DFT results

r2SCAN meta-GGA run on Ba3GaSn3 in C2/m, #12 finished: mean Bader atomic volume of barium = 31.7 Å3, mean Bader atomic volume of gallium = 26.8 Å3, mean Bader atomic volume of tin = 42.7 Å3
r²SCAN+rVV10 run on K2Ni3Te4 in Fmmm finished: mean Bader atomic volume of potassium = 22.4 Å3, mean Bader atomic volume of nickel = 16.9 Å3, mean Bader atomic volume of tellurium = 36.7 Å3
r2SCAN meta-GGA run on wurtzite-stannite Ag2ZnGeS4 finished: mean Bader atomic volume of silver = 21.8 Å3, mean Bader atomic volume of zinc = 13.3 Å3, mean Bader atomic volume of germanium = 13.0 Å3, mean Bader atomic volume of sulfur = 25.4 Å3
r²SCAN+rVV10 run on HgAsP in Cm, #8 finished: mean Bader atomic volume of mercury = 25.1 Å3, mean Bader atomic volume of arsenic = 21.9 Å3, mean Bader atomic volume of phosphorus = 21.4 Å3
r2SCAN meta-GGA run on Sr3CuZn3 in C2/m, #12 finished: mean Bader atomic volume of strontium = 23.2 Å3, mean Bader atomic volume of copper = 24.1 Å3, mean Bader atomic volume of zinc = 32.7 Å3
r²SCAN+U run on SrAg2NiF6 in P21/c finished: mean Bader atomic volume of silver = 19.2 Å3, mean Bader atomic volume of strontium = 16.3 Å3, mean Bader atomic volume of nickel = 8.7 Å3, mean Bader atomic volume of fluorine = 13.4 Å3
r²SCAN+rVV10 run on C3H18N9O8Ta in Pc finished: mean Bader atomic volume of tantalum = 8.9 Å3, mean Bader atomic volume of carbon = 4.6 Å3, mean Bader atomic volume of oxygen = 14.1 Å3, mean Bader atomic volume of nitrogen = 17.6 Å3, mean Bader atomic volume of hydrogen = 2.7 Å3
r2SCAN meta-GGA run on ErIr2Si2 in I4/mmm, #139 finished: mean Bader atomic volume of erbium = 14.7 Å3, mean Bader atomic volume of iridium = 21.4 Å3, mean Bader atomic volume of silicon = 11.7 Å3
r2SCAN meta-GGA run on CaPd3Sn in Cmcm finished: mean Bader atomic volume of calcium = 14.2 Å3, mean Bader atomic volume of palladium = 21.2 Å3, mean Bader atomic volume of tin = 19.6 Å3
r2SCAN meta-GGA run on Ti5AgZn4 in P4/mmm, #123 finished: mean Bader atomic volume of titanium = 12.3 Å3, mean Bader atomic volume of silver = 21.1 Å3, mean Bader atomic volume of zinc = 18.6 Å3
r²SCAN+rVV10 run on K3Cr2VTe6 in C2/m finished: mean Bader atomic volume of potassium = 22.1 Å3, mean Bader atomic volume of chromium = 12.7 Å3, mean Bader atomic volume of vanadium = 12.6 Å3, mean Bader atomic volume of tellurium = 40.9 Å3
r²SCAN+rVV10 run on C13H7F4N in Pc, #7 finished: mean Bader atomic volume of carbon = 9.8 Å3, mean Bader atomic volume of hydrogen = 6.4 Å3, mean Bader atomic volume of nitrogen = 15.6 Å3, mean Bader atomic volume of fluorine = 15.5 Å3
r2SCAN meta-GGA run on Mg8In3 in C2/m, #12 finished: mean Bader atomic volume of magnesium = 10.9 Å3, mean Bader atomic volume of indium = 53.1 Å3
r²SCAN+rVV10 run on C4H12FNO4Os in Aem2, #39 finished: mean Bader atomic volume of nitrogen = 7.3 Å3, mean Bader atomic volume of hydrogen = 5.5 Å3, mean Bader atomic volume of osmium = 10.9 Å3, mean Bader atomic volume of carbon = 9.1 Å3, mean Bader atomic volume of oxygen = 17.1 Å3, mean Bader atomic volume of fluorine = 14.7 Å3
r2SCAN meta-GGA run on MgPdZn2 in I4/mmm, #139 finished: mean Bader atomic volume of magnesium = 5.4 Å3, mean Bader atomic volume of palladium = 22.0 Å3, mean Bader atomic volume of zinc = 15.8 Å3
r2SCAN meta-GGA run on LaNiRhIn2 in P4/nmm finished: mean Bader atomic volume of lanthanum = 22.9 Å3, mean Bader atomic volume of nickel = 18.6 Å3, mean Bader atomic volume of rhodium = 21.6 Å3, mean Bader atomic volume of indium = 21.3 Å3
r2SCAN meta-GGA run on Cu2PtSi in Imm2, #44 finished: mean Bader atomic volume of copper = 10.4 Å3, mean Bader atomic volume of platinum = 17.9 Å3, mean Bader atomic volume of silicon = 11.8 Å3
r²SCAN+rVV10 run on C14H11GdN2O11 in P-1, #2 finished: mean Bader atomic volume of nitrogen = 12.6 Å3, mean Bader atomic volume of hydrogen = 3.1 Å3, mean Bader atomic volume of gadolinium = 13.9 Å3, mean Bader atomic volume of carbon = 8.4 Å3, mean Bader atomic volume of oxygen = 15.8 Å3
r²SCAN+rVV10 run on Ba3IrCl2 in C2/m, #12 finished: mean Bader atomic volume of barium = 29.4 Å3, mean Bader atomic volume of iridium = 40.7 Å3, mean Bader atomic volume of chlorine = 34.4 Å3
r²SCAN+U run on CrP4O12 in C2/c, #15 finished: mean Bader atomic volume of chromium = 7.1 Å3, mean Bader atomic volume of phosphorus = 2.9 Å3, mean Bader atomic volume of oxygen = 15.6 Å3
r²SCAN+U run on K2NpPuBr8 in P-1 finished: mean Bader atomic volume of potassium = 22.5 Å3, mean Bader atomic volume of neptunium = 22.7 Å3, mean Bader atomic volume of plutonium = 22.0 Å3, mean Bader atomic volume of bromine = 45.1 Å3
r²SCAN+U run on Nb3MoO8 in Cm, #8 finished: mean Bader atomic volume of niobium = 10.4 Å3, mean Bader atomic volume of molybdenum = 12.6 Å3, mean Bader atomic volume of oxygen = 14.5 Å3
r2SCAN meta-GGA run on AcPaPt2Ge2 in P-3m1, #164 finished: mean Bader atomic volume of actinium = 25.0 Å3, mean Bader atomic volume of protactinium = 19.8 Å3, mean Bader atomic volume of platinum = 24.9 Å3, mean Bader atomic volume of germanium = 19.5 Å3
r2SCAN meta-GGA run on Ca6AsN2Br3 in C2/m finished: mean Bader atomic volume of calcium = 13.9 Å3, mean Bader atomic volume of arsenic = 38.4 Å3, mean Bader atomic volume of nitrogen = 22.7 Å3, mean Bader atomic volume of bromine = 35.9 Å3